transition-state theory on r2SCAN+rVV10 predicts that dimethylbis(methylcyclopentadienyl)hafnium adsorbed on a full inhibitor layer of acetic acid (bound by AcOH + OH* → C2H3O2* + H2O; 3.4 per nm²) on non-crystalline SiO₂ with 4.1 surface OH groups per square nanometer (1.45 nm² cell) (remark: not checked against measurements; one patch of a glass that a learned potential made; the slab has a lower form; with estimated vibrations) has an activation energy of non-dissociative desorption at 250 °C (Arrhenius) of 0.76 eV, a log10 of the prefactor of molecular desorption in s⁻¹ at 250 °C of 18.4, a log10 of the rate coefficient for molecular desorption in s⁻¹ at 150 °C of 9.3, a log10 of the rate coefficient for molecular desorption in s⁻¹ at 250 °C of 11.0 and a log10 of the rate coefficient for molecular desorption in s⁻¹ at 350 °C of 12.2.
transition-state theory on rev-vdW-DF2//r2SCAN+rVV10 predicts that MoOCl4 adsorbed on a full inhibitor layer of bis(dimethylamino)dimethylsilane (bound by SiMe2(NMe2)2 → SiC4H12N* + C2H6N*; 1.3 per nm²), less one molecule per cell, on bare W(110) (1.48 nm² cell) (remark: not checked against measurements; its electronic state is in doubt; with estimated vibrations) has an activation energy of non-dissociative desorption at 400 °C (Arrhenius) of 5.25 eV, a log10 of the rate coefficient for molecular desorption in s⁻¹ at 250 °C of -32.6, a log10 of the rate coefficient for molecular desorption in s⁻¹ at 400 °C of -21.3 and a log10 of the rate coefficient for molecular desorption in s⁻¹ at 550 °C of -14.2.
transition-state theory on optB88-vdW//r2SCAN+rVV10 gives tetrakis(dimethylamido)molybdenum adsorbed on bare (100) face of TiN (1.16 nm² cell) (remark: not checked against measurements; crowded by its periodic images) an activation energy of non-dissociative desorption at 250 °C (Arrhenius) of 2.73 eV, a log10 of the rate coefficient for molecular desorption in s⁻¹ at 150 °C of -10.1, a log10 of the rate coefficient for molecular desorption in s⁻¹ at 250 °C of -3.9, a log10 of the rate coefficient for molecular desorption in s⁻¹ at 350 °C of 0.3 and a log10 of the rate coefficient for molecular desorption in s⁻¹ at 450 °C of 3.3.
transition-state theory on r2SCAN+rVV10 gives bis(ethylcyclopentadienyl)ruthenium adsorbed on a full inhibitor layer of iodoethane (bound by EtI → C2H4* + I* + ½ H2; 2.5 per nm²) on clean (0001) surface of ruthenium (1.57 nm² cell) (remark: not checked against measurements; with estimated vibrations) an activation energy of non-dissociative desorption at 250 °C (Arrhenius) of 0.87 eV, a log10 of the prefactor of molecular desorption in s⁻¹ at 250 °C of 18.2, a log10 of the rate coefficient for molecular desorption in s⁻¹ at 150 °C of 7.9, a log10 of the rate coefficient for molecular desorption in s⁻¹ at 250 °C of 9.9 and a log10 of the rate coefficient for molecular desorption in s⁻¹ at 350 °C of 11.2.
transition-state theory on ωB97M-V//r2SCAN+rVV10 predicts that methoxo(methyl)bis(methylcyclopentadienyl)hafnium adsorbed on a full inhibitor layer of acetylacetone (enol) (bound by Hacac + NH2* → C5H7O2* + NH3; 3.4 per nm²) on amorphous Si3N4 with 4.3 NH2 and 4.3 NH per nm² (1.16 nm² cell) (remark: not checked against measurements; one patch of a glass that a learned potential made; the slab has a lower form; with estimated vibrations) has an activation energy of non-dissociative desorption at 250 °C (Arrhenius) of 0.81 eV, a log10 of the rate coefficient for molecular desorption in s⁻¹ at 150 °C of 9.1, a log10 of the rate coefficient for molecular desorption in s⁻¹ at 250 °C of 11.0 and a log10 of the rate coefficient for molecular desorption in s⁻¹ at 350 °C of 12.2.
transition-state theory on HSE06-D3(BJ)//r2SCAN+rVV10 gives H2 adsorbed on amorphous Al2O3 with 7.2 OH per nm², carrying the product of Mo(C6H6)2 → Mo(C6H6)* + C6H6 (1.11 nm² cell) (remark: not checked against measurements; one patch of a glass that a learned potential made; the precursor's own reaction is doubtful; the slab has a lower form) an activation energy of non-dissociative desorption at 250 °C (Arrhenius) of 0.30 eV, a log10 of the rate coefficient for molecular desorption in s⁻¹ at 150 °C of 12.0 and a log10 of the rate coefficient for molecular desorption in s⁻¹ at 250 °C of 12.7.
transition-state theory on rev-vdW-DF2//r2SCAN+rVV10 predicts that tetrakis(dimethylamido)hafnium adsorbed on a full inhibitor layer of pyrrole (bound by pyrrole + OH* → C4H4N* + H2O; 3.3 per nm²) on amorphous HfO2 with 6.7 OH per nm² (1.19 nm² cell) (remark: not checked against measurements; one patch of a glass that a learned potential made; with estimated vibrations) has an activation energy of non-dissociative desorption at 250 °C (Arrhenius) of 0.73 eV, a log10 of the rate coefficient for molecular desorption in s⁻¹ at 150 °C of 10.4 and a log10 of the rate coefficient for molecular desorption in s⁻¹ at 250 °C of 12.1.